Simulation summary

When N at an interstitial site neighboring Nb substituting for Hf in monoclinic HfO2 (charge 0, at a 3-fold site of O, C1 symmetry, local vibrational mode: the only one, mainly a stretch of O-N) is calculated with PBEsol at r2SCAN's lattice (remark: its lab check passed, but had no case like this; the structure may be metastable in r2SCAN), the harmonic wavenumber ν̃ is 947 cm^-1.
When Se-site Ga in free-standing 2H-WSe2 single layer is calculated with r2SCAN+rVV10 (remark: a lower bound, as the guest's own compounds aren't counted; not checked against measurements), the uncharged-defect formation energy (W-rich, μ_Ga from solid Ga) is 2.78 eV and the uncharged-defect formation energy (Se-rich, μ_Ga from solid Ga) is 3.59 eV.
We ran DD-PBE0 on HSE06 geometries on Zn on Ga's site next to Zn on Ga's site in InGaZnO4 in P2/m (Ga and Zn ordered in rows, charge -1, spin 1/2, about Cs symmetry, nucleus: O with 1 Ga at 1.88 Å and 2 Zn at 1.94 to 1.97 Å, 2.81 Å from the atom with the most spin, mean of 2 alike) and found that its isotropic hyperfine interaction with the oxygen-17 nucleus is -5.03 MHz, its ¹⁷O axial hyperfine parameter b with A∥ = a + 2b is -6.36 MHz, its nuclear quadrupole coupling constant of ¹⁷O is 3.93 MHz and its net spin within the atom's Voronoi cell is 0.034 electrons.
We ran LDA on the layered Ruddlesden-Popper perovskite Sr2HfO4 ((001)-oriented film under +2% biaxial strain, space group P42/ncm, axes of the ideal Ruddlesden-Popper cell with a ≤ b) (remark: not checked against measurements) and found that its lattice parameter along the a axis is 4.159 Å, its cell parameter along the b axis is 4.159 Å, its length of lattice vector c is 12.121 Å, its cell volume divided by the number of formula units is 104.82 Å³ and its mean bridging-anion bond angle between neighbouring octahedra is 170.0 °.
When an additional H atom in a-WN (in one cell, at the highest saddle of the easiest endless path, with nearby atoms N 1.27, N 1.33, W 2.01, W 2.25, W 2.52 Å away, without zero-point energy) is calculated with PBEsol on rescaled r2SCAN geometries (remark: not checked against measurements; for H in metallic glasses such barriers are mostly above the measured ones; a learned potential made the glass), the activation energy for permeation per atom relative to H2 gas is 1.01 eV and the diffusion activation energy is 1.44 eV.
We ran HSE06 on r2SCAN geometries on a Zn atom (neighbours O at 1.93, 1.96, 2.02 and 2.24 Å; nearest metal Ga at 2.89 Å; 4.42 Å from the defect) at an O vacancy holding one H (charge 0; as H on metal; the missing O was bonded to 3 Ga; nearest metals Ga at 1.9 Å, Ga at 1.9 Å, Ga at 2.0 Å, Ga at 3.6 Å and Zn at 3.7 Å) in Ga-Zn-O in the amorphous phase (Ga:Zn at. ratio 5:1) (remark: not checked against measurements; a learned potential made the glass; the isotropic part lacks core polarization; this form is never the stable one in HSE06) and found that its isotropic ⁶⁷Zn hyperfine coupling constant is 15.0 MHz, its smallest-magnitude principal value of the ⁶⁷Zn hyperfine tensor is 14.2 MHz, its principal ⁶⁷Zn hyperfine coupling constant of intermediate magnitude is 14.3 MHz and its ⁶⁷Zn hyperfine coupling Azz (largest-magnitude principal value) is 16.6 MHz.
We ran r2SCAN+rVV10 on the etch step (*O)3Sn(OH) + HF(g) → (*O)3SnF + H2O(g) (HF replacing OH; Sn in place of the reacting Si atom) on single-silanol-terminated (101) surface of α-cristobalite SiO2 with a hydroxyl density of 4.9 nm⁻² (simulation box with 1.63 nm² in-plane area) (remark: the saddle covers only a later part of the step; charges from the smooth valence density) and found that its Bader charge of the reacting Sn atom at the transition state is 2.56 e, its Bader charge of the reacting O atom at the transition state is -1.33 e, its Bader charge of the reacting F atom at the transition state is -0.70 e and its Bader charge of the reacting H atom at the transition state is 0.67 e.
We ran ωB97M-V/SMD//B3LYP-D4 on the intermediate in the aqueous cleavage of the Ge-O bond of GeH2(SiH3)-OH (a cluster model of SiGe) by OH⁻ (3 further explicit waters, etchant at 1 mol/L, associative path; at this point: adduct) and found that its bond order (Wiberg) of the Ge–O linkage to the departing fragment is 0.42, its net atomic charge of the germanium centre from intrinsic atomic orbitals is 0.65 e and its intrinsic atomic orbital (IAO) charge of the departing oxygen is -0.93 e.
We ran CCSD(T)//ωB97X-D3(BJ) on dissociative electron attachment to gas-phase InH2(AsH3) producing InH2⁻ and AsH3 (remark: not checked against measurements) and found that its thermochemical threshold at 0 K is -1.17 eV.
When chlorotrimethylsilane on the bare RuAl(110) surface (non-dissociative adsorption, θ = 1.00 nm⁻²) is calculated with vdW-DF2 (remark: the same calculation in r2SCAN+rVV10 missed its lab check; at best metastable, as a reacted form is lower in r2SCAN+rVV10), the energy of adsorption, negative when adsorption is favorable is -0.52 eV.
We ran r2SCAN+rVV10 on the reaction MoOF4 → MoF4* + O* on bare TiN(100) (1.16 nm² cell) (remark: this method missed its lab check on barriers) and found that its activation barrier from the adsorbed state is 2.14 eV and its apparent activation energy relative to the separated reactants is -3.12 eV.
We ran r²SCAN on tetragonal (P42/nmc) ZrO2 with Ba on 3.12% of the cation sites and compensating vacancies on 1.56% of the O sites (clamped to the polar phase's (111) plane at -1% biaxial strain, in its own lowest orientation, one quasi-random Zr31BaO63 cell) (remark: not checked against measurements) and found that its calculated bandgap energy (counting any defect levels) is 4.47 eV.
When the etch step *MoO2 + *O → MoO3(g) (the Mo is an adatom, and takes O from the terrace) on Mo(110) with 3.6 O per nm² on its terrace (1.12 nm² cell) is calculated with transition-state theory on RPBE//r2SCAN+rVV10 (remark: not checked against measurements; a lower path may exist; its electronic state is in doubt; the products lie above the transition state), the log10 of the rate constant for crossing the barrier (in s⁻¹) at 25 °C is -9.2, the log10 of the rate constant for crossing the barrier (in s⁻¹) at 250 °C is 0.5 and the log10 of the rate constant for crossing the barrier (in s⁻¹) at 600 °C is 5.6.
We ran binary-encounter-Bethe (BEB) theory on Hartree-Fock orbitals with an ωB97M-V threshold on gaseous MePO3H2 (name: methylphosphonic acid) (remark: not checked against measurements) and found that its k_ion (Maxwellian electrons, kBT = 2 eV) is 7.8e-17 m³/s, its k_ion (Maxwellian electrons, kBT = 3 eV) is 8.8e-16 m³/s, its k_ion (Maxwellian electrons, kBT = 5 eV) is 7.7e-15 m³/s and its k_ion (Maxwellian electrons, kBT = 10 eV) is 5.1e-14 m³/s.
When the jump of one solute Ni atom into a neighboring Ta vacancy in Ta in Im-3m (2.86 Å jump with fractional vector 0.5, 0.5, 0.5) is calculated with LAK + a wind-force scattering model (remark: the same calculation in r2SCAN missed its lab check; its sign is often wrong in transition metals), the K (= Z*w·ρ, j ∥ jump direction, negative along the electron flow) is 48 uOhm cm.
We ran r2SCAN+rVV10 on the reaction O-H* + Ru(tmm)(CO)3 → O-Ru(CO)3(tmm·H)* (Ru(tmm)(CO)3 = tricarbonyl(trimethylenemethane)ruthenium) at a full inhibitor layer of aniline (bound by aniline + OH* → C6H6N* + H2O; 3.8 per nm²), less one molecule per cell, on disordered RuO2 on Ru(0001) with an OH density of 3.8 nm⁻² (ruthenium native-oxide model) (1.57 nm² of surface per supercell) (remark: one patch of a glass that a learned potential made) and found that its Bader charge of the reacting O atom at the transition state is -0.99 e, its Bader charge of the reacting H atom at the transition state is 0.42 e, its Bader charge of the reacting Ru atom at the transition state is 1.05 e and its Bader charge of the reacting C atom at the transition state is -0.15 e.
We ran r2SCAN+rVV10//rev-vdW-DF2 on the reaction Ru(cymene)(chd)* → Ru(cymene)* + chd* on Ru(0001) (chd: 1,3-cyclohexadiene, cymene: p-cymene) (remark: the same calculation in rev-vdW-DF2 missed its lab check; the path may rise further; only an estimate, as no saddle converged) and found that its forward activation barrier from the adsorbed reactant is 1.21 eV and its transition-state energy relative to the gas-phase reactant is -1.13 eV.
When an O atom (bonded to 1 In and 3 Zn; 3.18 Å from the defect) at an O vacancy (charge 0; the missing O was bonded to 1 In, 1 Ga and 2 Zn; nearest metals Ga at 1.7 Å, In at 1.9 Å, Zn at 2.0 Å, Zn at 2.6 Å and Ga at 2.8 Å) in amorphous In-Ga-Zn-O (In:Ga:Zn = 2:1:3) is calculated with r²SCAN (remark: not checked against measurements; a learned potential made the glass; it may ionize in a larger cell; with the core hole its sign may differ), the initial-state oxygen 1s core-electron binding energy minus its mean value in the film without defects is -0.12 eV and the initial-state chemical shift of the O 1s XPS binding energy from the same atom's defect-free value is -0.41 eV.
When the gas-phase ion-pair formation e⁻ + SiH2(NEt2)2 → SiH(NEt2)2⁺ + H⁻ + e⁻ is calculated with ωB97M-V//ωB97X-D3(BJ) (remark: not checked against measurements), the thermochemical threshold at 0 K is 8.32 eV.
When charge-compensated Gd/Ce co-doped polar orthorhombic Hf0.5Zr0.5O2 (Pca2_1) with Gd on 6.25% and Ce on 3.12% of cation sites and vacancies on 1.56% of O sites (cell and ions relaxed to zero stress, single Zr15Hf14Gd2CeO63 SQS cell) is calculated with r2SCAN+rVV10 (remark: not checked against measurements; 4f levels left out), the calculated bandgap energy (counting any defect levels) is 2.04 eV.
We ran r2SCAN+rVV10 on an inhibitor layer of benzotriazole (bound by benzotriazole → C6H5N3*) on bare W(110) surface (1.48 nm² of surface per supercell) (remark: this method missed its lab check on layers' densities and losses; sensitive to the site) and found that its ΔE_rxn per added molecule, 0 → 0.7 nm⁻² is -6.11 eV, its ΔE_rxn per added molecule, 0.7 → 1.3 nm⁻² is -6.31 eV, its ΔE_rxn per added molecule, 1.3 → 2 nm⁻² is -4.88 eV and its ΔE_rxn per added molecule, 2 → 2.7 nm⁻² is -2.60 eV.
When the gas-phase reaction RhCl3 + NH3 → RhCl2(NH2) + HCl is calculated with ωB97M-V//PBE0-D3(BJ) (remark: not checked against measurements; a ground state's spin is unsure), the heat of reaction at 298 K (ΔH, negative if exothermic) is 8.9 kJ mol⁻¹, the reaction Gibbs free energy at 298 K and 1 bar is 11 kJ mol⁻¹, the reaction Gibbs free energy at 500 K and 1 bar is 11 kJ mol⁻¹ and the reaction Gibbs free energy at 700 K and 1 bar is 11 kJ mol⁻¹.
We ran r²SCAN on the bcc Mo(110) / 2.6 O atoms per nm² / fcc Cu(111) junction (listed from the bottom up, matched at 11:14 surface cells, strained by up to 1.7%, each crystal's close-packed rows turned from the last one's by 4°) (remark: an idealized interface) and found that its q_Bader(O), interlayer average is -1.16 e, its shortest O–Cu interatomic distance is 2.61 Å and its shortest O–Mo interatomic distance is 2.03 Å.
When the gas-phase ion-pair formation e⁻ + IrCp(C2Me2) → Ir(C2Me2)⁺ + Cp⁻ + e⁻ (C2Me2: 2-butyne) is calculated with r2SCAN-D4//ωB97X-D3(BJ) (remark: not checked against measurements; a ground state's spin is unsure), the thermochemical threshold at 0 K is 9.89 eV.
When Sn substituting for As in ZB InAs is calculated with DD-RSH-CAM (remark: this method missed its lab check), the highest stable defect charge state is 1 e.
We ran LAK on r2SCAN geometries on an In atom (neighbours O at 2.12, 2.14, 2.15 and 2.15 Å; H at 1.81 Å; nearest metal In at 3.17 Å; 1.81 Å from the defect) at interstitial H (charge -1; as H on metal; nearest metals In at 1.8 Å, In at 2.0 Å, In at 2.4 Å, In at 3.2 Å and In at 3.6 Å) in amorphous In-Ga-Zn oxide (In:Ga:Zn = 4:1:1) (remark: such values missed their lab check, which had only other elements; a learned potential made the glass; the structure isn't a minimum in HSE06; usually not the lowest form at this charge; includes a lasting rearrangement of the glass; the sign means little, as η is near 1) and found that its C_Q (e²qQ/h) of ¹¹⁵In is 260 MHz and its asymmetry parameter η of the electric field gradient tensor is 0.98.
We ran HSE06 ΔSCF on r2SCAN geometries on a Ga atom (with a share of the trapped electrons; neighbours O at 1.92, 1.96, 2.03 and 2.18 Å; nearest metal Ga at 2.48 Å; 4.47 Å from the defect) at interstitial H (charge -1; as a hydroxyl; nearest metals Ga at 2.4 Å, Ga at 2.4 Å, In at 2.5 Å, In at 2.6 Å and Ga at 3.0 Å) in In-Ga-O in the amorphous phase (In:Ga at. ratio 1:5) (remark: not checked against measurements; a learned potential made the glass; metals trap two of the electrons, and in HSE06 such forms are almost never as stable as charge +1; without the cell's charged background, about 0.2 eV higher per unit of positive charge) and found that its Ga 2p binding energy relative to the average for gallium in the defect-free film is -0.34 eV.
When a Zn atom (bonded to 4 O; 2.89 Å from the defect) at interstitial H (charge -1; as H on metal; nearest metals Ga at 1.6 Å, In at 2.4 Å, Zn at 2.9 Å, Ga at 2.9 Å and Ga at 3.0 Å) in amorphous In-Ga-Zn-O (In:Ga:Zn = 1:3:6) is calculated with LAK on r2SCAN geometries (remark: such values missed their lab check; a learned potential made the glass; usually not the lowest form at this charge), the nuclear quadrupole coupling constant C_Q of ⁶⁷Zn is -14.1 MHz.
When the surface reaction RhI2* → RhI* + I* on the Si-terminated MnP-type RhSi(011) surface (axes b < a < c) is calculated with optB88-vdW//rev-vdW-DF2 (remark: the same calculation in rev-vdW-DF2 missed its lab check), the forward activation barrier from the adsorbed reactant is 0.32 eV.
When pseudomorphic Cu on bare TiN(111), ending in Ti (3 monolayers) is calculated with r2SCAN+rVV10 (remark: the slab's magnetism may be an artefact), the electronic work function (EWF) is 4.48 eV, the minimum first-layer–substrate Ti distance is 2.66 Å, the Bader charge per atom in the first layer is -0.54 e, the magnitude of the Hirshfeld spin moment per top-layer atom is 0.00 Bohr magnetons and the d-band center of the top layer relative to the Fermi level is -2.12 eV.
When Al on Si's site next to interstitial O in 4H-SiC in P63mc (4H polytype, charge 0, spin 1/2, on the quasi-cubic site of Si, about Cs symmetry, nucleus: C with 1 O at 1.37 Å, 2 Si at 1.82 Å and 1 Al at 2.36 Å, with the most spin) is calculated with r2SCAN on HSE06 geometries, the net spin within the atom's Voronoi cell is 0.657 electrons.
When atomic H adsorbed on Al/Ni-terminated NiAl(110) precovered with 6.4 Al(CH3) per nm² (slab area 0.94 × 10⁻¹⁴ cm² per cell) is calculated with rev-vdW-DF2, the smallest bond length between H of the adsorbate and Ni of the surface is 1.68 Å.